compound & space group & case & functional & energy relative to the unstrained structure [meV atom⁻¹] & average in-plane stress (tensile positive) [GPa] \\
\hline
ScAl3N4 & P3m1 & +1% biaxial strain in the (0001) plane & PET-MAD-S 1.6 (machine-learned potential) & 2.416 & 3.332 \\